Computed values

RPBE predicts that W self-diffusion along the Σ9 (114)[1-10] symmetric tilt grain boundary in bcc W (remark: the same calculation in r2SCAN missed its lab check) has a W monovacancy formation energy of 1.97 eV and a W self-interstitial atom formation energy of 1.77 eV.